- Zr3MoSi2Ge2 (Pmm2, No. 25): DFT-PBEsol calculated electronic band gap 0.0 eV
- Sr2Sc2O5 (C2/m, No. 12), under 10 GPa pressure: DFT-PBEsol low-frequency dielectric constant 14
- D022 MoNi3: SCAN+rVV10 ΔE_f 0.0 eV/atom
- W2MoSiC4 (P3m1, No. 156): PET-OMat-S (machine-learned potential) (remark: without LO-TO splitting) highest phonon wavenumber at q = 0 (without LO–TO splitting) 716 cm-1
- ordered Cd0.5Zn0.5Se (Cm, No. 8): WC volume per atom 26 Å³ per atom
- ordered AlP0.5Sb0.5 (R3m, No. 160): hybrid DFT (HSE06) calculated electronic band gap 1.1 eV
- ordered RbBr0.2I0.8 (I4/mmm, No. 139): DFT-PBEsol bulk modulus K 11 GPa
- CdMn2ZrO6 (R3, No. 146): PBEsol+U net magnetization 0.8 μ_B/atom
- Ba3TiSn2O9 (P-3m1, No. 164): hybrid DFT (HSE06) C33 318.2 GPa, C44 102.6 GPa, Poisson's ratio ν_H in the Hill approximation 0.238, longitudinal sound velocity v_l (polycrystalline) 6.704 km/s, v_t (polycrystal) 3.929 km/s, θ_D from elastic constants 544.5 K
- ScIrAg6 (Fm-3m, No. 225): DFT (r2SCAN) electron-phonon resistivity at 300 K 46 μΩ·cm
- LaNiGe2Si (I4mm): MACE-MPA-0 (machine-learned potential) lowest ω_opt(Γ) (< 0 if imaginary) 103.9 cm-1
- Al2LaCu (F-43m, No. 216): LAK volume per atom 21 Å³ per atom